Calculated properties

reaction Mo(N(CH3)2)2* + O* → Mo(CH3NCH2)(N(CH3)2)* + OH* on Mo(321) by harmonic transition-state theory on RPBE//rev-vdW-DF2 -> log10 of the forward rate constant in s⁻¹ (200 °C, per site at unit coverages) 1.8, log10 of the forward rate constant in s⁻¹ (300 °C, per site at unit coverages) 3.6, log10 of the forward rate constant in s⁻¹ (400 °C, per site at unit coverages) 5.0, log10 of the backward rate constant in s⁻¹ (300 °C, per site at unit coverages) 1.7